{"formula": "Ru(Me-amd)2(CO)2 adsorbed on Ru(0001) precovered with 12.6 Si per nm²", "case": "1.59 nm² cell, Me-amd: N,N'-dimethylacetamidinate", "xc": "RPBE//rev-vdW-DF2", "remark": "the same calculation in rev-vdW-DF2 missed its lab check on clean surfaces; the surface itself rearranges; an adsorbed state may be short-lived; the layer has a lower arrangement that the search missed; the search may have missed a lower arrangement of the layer", "adsorption energy (negative values indicate binding) [eV]": 0.45}
{"formula": "pyridine adsorbed on fluorinated α-Al2O3(0001), with 15.3 bridging F per nm²", "case": "adsorbed without dissociation, 0.73/nm²", "xc": "HSE06-D3//r2SCAN+rVV10", "remark": "not checked against measurements", "E_ads (negative for stable adsorption) [eV]": -0.45}
{"formula": "HCHO/fluorinated m-HfO₂(1̄11) (18.3 F nm⁻²)", "case": "adsorbed without dissociation, 0.76/nm²", "xc": "HSE06-D3//r2SCAN+rVV10", "remark": "not checked against measurements; the surface is metastable, as it has a lower form; a bond of the surface opens", "E_ads (negative for stable adsorption) [eV]": -0.96}
{"formula": "SiH₂I₂ on Si(100)(2×1) with a single OH and a single H on each dimer, the OH groups aligned on one side of the row", "case": "adsorbed without dissociation, 0.85/nm²", "xc": "r2SCAN+rVV10", "remark": "not checked against measurements", "E_ads (negative for stable adsorption) [eV]": -0.51}
{"formula": "CF2 adsorbed on amorphous SiO2 with 4.1 OH per nm²", "case": "coverage 0.69 per nm², intact", "xc": "RPA+rSE@PBEsol//r2SCAN+rVV10", "remark": "not checked against measurements; one small patch, and a learned potential made the glass; the surface is metastable, as it has a lower form; at best metastable, as a reacted form is lower in r2SCAN+rVV10", "E_ads (negative for stable adsorption) [eV]": -0.46}
{"formula": "HF adsorbed on fluorinated hexagonal La2O3(0001), with 15.0 F per nm²", "case": "adsorbed without dissociation, 0.83/nm²", "xc": "rev-vdW-DF2//r2SCAN+rVV10", "remark": "not checked against measurements; one of several forms of this termination; the surface is metastable, as it has a lower form", "E_ads (negative for stable adsorption) [eV]": -0.55}
{"formula": "Cu(acac)2 adsorbed on Al-terminated θ-CuAl2(001) precovered with 2.7 CH3CH(CH2)CH3 per nm²", "case": "1.83 nm² cell, acac: acetylacetonate", "xc": "optB88-vdW//rev-vdW-DF2", "remark": "the same calculation in rev-vdW-DF2 missed its lab check on clean surfaces; the surface itself rearranges; it may split as it lands; the search may have missed a lower arrangement of the layer", "adsorption energy (negative values indicate binding) [eV]": -4.44}
{"formula": "SiHCl₃ on bare C-type (bixbyite) Y₂O₃(111)", "case": "adsorbed without dissociation, 0.52/nm²", "xc": "r2SCAN+rVV10", "remark": "not checked against measurements; at best metastable, as a reacted form is lower in r2SCAN+rVV10", "E_ads (negative for stable adsorption) [eV]": -1.83}